Computed values

YInSe3 (space group P21/m) | PBEsol | formation energy: -1.2 eV/atom
triclinic ordered Sr<sub>3</sub>Al<sub>2</sub>As<sub>0.5</sub>P<sub>3.5</sub> (space group P1) | r2SCAN | formation energy: -1.2 eV/atom
tetragonal SnTe<sub>3</sub> (space group P4/mmm) | HSE06 (remark: doubtful: it includes the strain energy of another functional's geometry) | formation energy: 0.0 eV/atom
cubic ClCsO<sub>4</sub> | HSE06 | formation energy: -0.7 eV/atom; vs experiment: ClCsO4 (orthorhombic, Pnma): formation enthalpy = -103.86 kcal/mol (298 K)
rhombohedral H<sub>6</sub>HfMn (space group R-3m) | r2SCAN+rVV10 | formation energy: 0.0 eV/atom
tetragonal NSc<sub>2</sub>ZnZr (space group P4/mmm) | PBEsol | formation energy: -1.0 eV/atom
YAuGe (space group P63mc) | MACE-MPA-0 (machine-learned potential) | formation energy: -0.8 eV/atom
triclinic AsCo<sub>2</sub>O<sub>8</sub>P (space group P-1) | rVV10 | formation energy: -1.4 eV/atom